DFT results

Task: estimate the optB88-vdW//rev-vdW-DF2 result for Ni(tmeda)(CH3)Cl adsorbed on Al/Ni-terminated NiAl(110) (tmeda: tetramethylethylenediamine) (remark: the same calculation in rev-vdW-DF2 missed its lab check; a bond is so stretched that an adsorbate may be little more than its pieces).
Answer: formation energy relative to Ni(s), CH$_4$(g), NH$_3$(g), HCl(g) and H$_2$(g) 4.76 eV